Calculated properties

With LAK ΔSCF on r²SCAN geometries, we obtain for amorphous InGaZnO4 of low density (4.75 g/cm³) (defect-free, quenched sample 8) (remark: such values missed their lab check; a learned potential made the glass) a change in the mean binding-energy difference O 1s less In 3d (relative to crystalline In2O3) of 0.07 eV, a change in the mean binding-energy difference O 1s less Ga 2p (relative to crystalline β-Ga2O3) of -0.30 eV and a change in the mean binding-energy difference O 1s less Zn 2p (relative to crystalline ZnO) of -0.42 eV.
Calculations on the homogeneous gas reaction in which IrCl(CO)₂ oxidatively adds SiH₂Cl₂ to afford IrH(SiHCl₂)Cl(CO)₂ with ωB97X-D3(BJ) yield a Hirshfeld charge on the Ir in the product of 0.04 e.
Calculations on gaseous CuBr2 (name: copper dibromide) with PBE0-D3(BJ)//ωB97X-D3(BJ) (remark: not checked against measurements; the double hybrid and the other functionals disagree) yield a vertical electron affinity of 3.89 eV, an adiabatic electron affinity of 3.92 eV and an anion vertical detachment energy of 4.04 eV.
With optB88-vdW//rev-vdW-DF2, we obtain for CH₂CHCH(ads) → CHCHCH(ads) + H(ads) on hexagonal MoSi₂(10-11) (Si termination) (remark: not checked against measurements) a reaction energy (each species adsorbed separately) of -0.50 eV.